Computed values

| compound | space group | case | method | remark | result | experimental value |
|---|---|---|---|---|---|---|
| tetragonal Hg2BeTe3 | #139 | - | hybrid DFT (HSE06) | - | E_f 0.07 eV atom⁻¹ | - |
| tetragonal Co4PtPd2Ni3 | #99 | - | DFT (PBEsol) | - | ρ 11.47 g/cc; avg. NN distance rNN 2.486 Å; unit-cell parameter a 2.582 Å; c-axis length 17.80 Å; average Co-site bond length (12 nearest neighbors) 2.534 Å | - |
| Mo12Al3Ir | Fm-3 | - | DFT (r2SCAN) | - | ρ 9.688 g/cc; avg. NN distance rNN 2.538 Å; unit-cell parameter a 9.922 Å; average Al-site bond length (12 nearest neighbors) 2.771 Å | - |
| rhombohedral Pb4N2HBr | #166 | - | hybrid DFT (HSE06) | - | computed VBM–CBM gap 0.00 eV | - |
| tetragonal ZrTlAl2 | #123 | - | hybrid DFT (HSE06) | - | E_f -0.20 eV atom⁻¹ | - |
| orthorhombic Cs3AuGe4 | #59 | -1.5% [010] uniaxial strain, lateral dimensions fixed | BLYP | - | computed Eg (direct) 1.048 eV | - |
| monoclinic MnRh2SeO8 | #10 | - | OFR2 | - | computed VBM–CBM gap 0.00 eV | - |
| monoclinic C28H10F8Se4 | #14 | keeping the C28H10F8S4 lattice | r2SCAN+D3(BJ)+SOC | - | computed Eg (direct) 1.663 eV | - |
| cubic Kr | #225 | P = 3 GPa | rVV10 | - | average electron effective mass 0.36 m_e | Kr (solid, Fm-3m) at ambient pressure: electron mass 0.5 m_e (from Wannier series of methyl iodide impurity, impurity absorption spectra) |
| Ta2Co3Al | Cmmm | - | MACE-MPA-0 (machine-learned potential) | - | mean atomic volume 13.5 Å^3/atom | - |
| orthorhombic Co5CuTi6 | #65 | - | PBEsol+DMFT | - | maximum dynamically screened moment of a d shell in the paramagnetic state 0.412 μB; largest instantaneous d-electron local moment 1.636 μB; mass enhancement factor 1.502 | - |
| Ta7Ni | Im-3m | +2.25% biaxial strain in the (110) plane | r2SCAN+rVV10+SOC | - | N(E) within ~0.2 eV of EF 1.012 states/eV per atom | - |
| tetragonal Ta3Ni4 | #139 | - | OFR2 | - | N(E) within ~0.2 eV of EF 0.500 states/eV per atom | - |
| orthorhombic Tl2Mn3Se4 | #69 | - | MACE-MPA-0 (machine-learned potential) | not the ground state; doubtful: it relaxed to a cell whose proportions differ from the given one's by over 8%; without LO-TO splitting | highest-frequency Γ mode without LO–TO splitting 263 cm⁻¹ | - |
| rhombohedral YCuO3 | #167 | - | DFT (PBEsol) | - | N(E) within ~0.2 eV of EF 0.243 states/eV per atom | - |
| rhombohedral RbIn2TiCl6 | #146 | - | MS-B86bl | - | N(E) within ~0.2 eV of EF 0.495 states/eV per atom; spin polarization near the Fermi level 100 %; largest local spin magnetic moment μ_spin 0.930 μB | - |
| Li2CdSiS2Se2 | Fmm2 | - | MACE-MPA-0 (machine-learned potential) | - | K0 35 GPa | - |
| TiVMoGa4 | I-4m2 | - | DFT (PBEsol) | - | mean atomic volume 15.0 Å^3/atom | - |
| orthorhombic Mg3STe2 | #44 | - | AK13 | doubtful | average electron effective mass 0.58 m_e | - |
| rhombohedral AgBC4PN3 | #160 | - | DFT (r2SCAN) | - | computed VBM–CBM gap 4.00 eV | - |
| orthorhombic CsLiFeS2 | #67 | parallel (FM) spin order | WC | - | computed VBM–CBM gap 0.27 eV | - |
| monoclinic Zr2Al2C3 | #12 | - | MACE-MPA-0 (machine-learned potential) | - | mean atomic volume 13.1 Å^3/atom | - |
| cubic In3S4 | #227 | - | DFT (PBEsol) | - | N(E) within ~0.4 eV of EF 0.327 states/eV per atom | - |
| CaOsF6 | R-3m | - | DFT (LDA) | - | total magnetic moment per atom 0.25 μB/atom | - |